First-principles data

Crystal	Space group	Theory	Remark	ΔH$_{mix}$ relative to GaAl$_2$N$_3$ (Cmc21) and InAl$_2$N$_3$ (Cmc21) [meV per atom]
Al4GaInN6	Cm	PBE+D3(BJ)	doubtful: it includes the strain energy of another functional's geometry	9.744